Q: What does r²SCAN+rVV10 on rev-vdW-DF2 geometries give for an ordered monolayer of the carboxylic acid C13H10O2 (R-COOH → RCOO* + H*, R = biphenyl-4-yl, H* on a surface anion) on pristine m-WO₃(001) (remark: not checked against measurements; a small difference, which magnifies errors; at one density or more, protons moved, so the layer isn't quite the equation's product)?
A: The reaction energy per added molecule (on going from 1.84 to 3.69 per nm², negative if favourable) is -2.2 eV.